First-principles data

4H-SiC (P63mc) with O on 6.25% of the C sites (3.0×10²¹ cm⁻³), periodic array of neutral dopants, site beside 4 Si (hexagonal), at the undoped r2SCAN lattice, site symmetry m, no spin-orbit coupling | r²SCAN (remark: not checked against measurements; the structure may be peculiar to so small a cell; another form is close in energy, and other methods may prefer it; the conduction band edge is ill-defined) | change in energy on doping of the fourth-lowest level of the split conduction band edge: 0.468 eV | spectral weight of the fourth-lowest split conduction-band-edge level: 9 % | shift on doping of the fifth-lowest level into which the conduction band edge splits: 0.562 eV | spectral weight of the fifth-lowest level into which the conduction band edge splits: 10 %